When Ba3ZnO4 in R-3c is calculated with r2SCAN meta-GGA, the ρ is 6.03 g/cc, the signed distance to the hull of all other phases (positive above) is 27 meV per atom and the E_coh is 4.87 eV/atom.